Calculated properties

orthorhombic ReTiMo2Te8 (#25)
functional: rVV10
enthalpy of formation: -0.15 eV per atom